Computed values

Tl3Nd2AcTe6 in C2/m
functional: r²SCAN+rVV10
Tl 6s PDOS per atom integrated over occupied states: 1.9
band center ε_6s − E_VBM of occupied Tl states: -5.07 eV
Tl 6p PDOS per atom integrated over occupied states: 1.0
Nd 5d PDOS per atom integrated over occupied states: 1.9
Ac 6d PDOS per atom integrated over occupied states: 1.9
Ac 5f PDOS per atom integrated over occupied states: 0.4

La6Ru2Sn in C2/m
functional: r2SCAN
La 5d PDOS per atom integrated over occupied states: 2.2
occupied La 5d band center relative to the Fermi level: -1.65 eV
La 4f PDOS per atom integrated over occupied states: 0.2
occupied La 4f band center relative to the Fermi level: -1.50 eV
Ru 4d PDOS per atom integrated over occupied states: 7.3
occupied Ru 4d band center relative to the Fermi level: -2.16 eV

TaMo2O8 in Cm
functional: r²SCAN+U
Ta 5d PDOS per atom integrated over occupied states: 2.3
band center ε_5d − E_VBM of occupied Ta states: -5.20 eV
Mo 4d PDOS per atom integrated over occupied states: 3.4
band center ε_4d − E_VBM of occupied Mo states: -5.39 eV
O 2p PDOS per atom integrated over occupied states: 4.8
band center ε_2p − E_VBM of occupied O states: -4.00 eV

C9H10BF4NO2 in P-1
functional: r²SCAN+rVV10
C 2p PDOS per atom integrated over occupied states: 2.7
band center ε_2p − E_VBM of occupied C states: -4.66 eV
H 1s PDOS per atom integrated over occupied states: 0.6
band center ε_1s − E_VBM of occupied H states: -6.34 eV
B 2p PDOS per atom integrated over occupied states: 0.8
band center ε_2p − E_VBM of occupied B states: -6.83 eV

belloite (Cu(OH)Cl)
functional: r²SCAN+U+rVV10
Cl 3p PDOS per atom integrated over occupied states: 5.6
band center ε_3p − E_VBM of occupied Cl states: -1.74 eV

Ca2Pt3Sn5 in Pnma
functional: r2SCAN
Pt 5d PDOS per atom integrated over occupied states: 9.1
occupied Pt 5d band center relative to the Fermi level: -3.65 eV
Sn 5s PDOS per atom integrated over occupied states: 1.5
occupied Sn 5s band center relative to the Fermi level: -7.53 eV
Sn 5p PDOS per atom integrated over occupied states: 2.8
occupied Sn 5p band center relative to the Fermi level: -3.33 eV

LiYAc2S5 in Cmc21
functional: r2SCAN
Y 4d PDOS per atom integrated over occupied states: 1.7
Ac 6d PDOS per atom integrated over occupied states: 1.8
Ac 5f PDOS per atom integrated over occupied states: 0.5
band center ε_5f − E_VBM of occupied Ac states: -3.00 eV
S 3p PDOS per atom integrated over occupied states: 4.7
band center ε_3p − E_VBM of occupied S states: -1.83 eV

C12H20Ge2O2 in P21/c
functional: r²SCAN+rVV10
C 2p PDOS per atom integrated over occupied states: 3.1
band center ε_2p − E_VBM of occupied C states: -3.97 eV
O 2p PDOS per atom integrated over occupied states: 4.5
band center ε_2p − E_VBM of occupied O states: -3.55 eV